First-principles data

Task: estimate the r²SCAN+rVV10 result for Ge₄SbSe₅ in Immm.
Answer: volume per atom 23 Å^3/atom

Q: What does HSE06, as a correction to r²SCAN+rVV10 give for the (011̄2) facet of GdBN₂ in R3̄c (remark: about 1.5 eV more on a face of like energy)?
A: The ionization energy I from DFT-HSE06 is 3.90 eV and the depth of the HSE06 conduction band minimum below the vacuum level is 0.61 eV.

Q: What does r²SCANh give for Mo₃OsSc₁₇O₃₆ in P1 (remark: the magnetic order is undecided)?
A: The magnetic moment is 0.0 μB per atom.

Task: estimate the derived from HSE06, and from the study of doping limits (r²SCAN, against HSE06's band edges) result for ZnMg₂P₂ in P3m1.
Answer: separation of the n-type and p-type Fermi-level pinning energies 1.33 eV